Calculated properties

DFT (PBEsol) run on Co2B, (101) film, about 8 Å thick, with P for the outermost B finished: magnetization M = 0.6 μB/atom
DFT (PBEsol) run on ScInN2 (#166), Ti_Sc center, on 1 of 7 sublattice sites (remark: doubtful: the moment doesn't fit the electron count, so bands are partly filled on this k-mesh) finished: net spin magnetisation per cell = 0.555 Bohr magnetons, maximum site-projected spin moment = 0.334 Bohr magnetons
r2SCAN meta-GGA run on ZrSe2 (P21/c), Nb substituting for Zr, 6.25% Nb finished: net spin magnetisation per cell = 1 Bohr magnetons, maximum site-projected spin moment = 0.650 Bohr magnetons
optB88-vdW run on SiSn (#51), Sb_Si center, with 12.5% antimony finished: calculated gap between the highest occupied and lowest unoccupied levels = 0.000 eV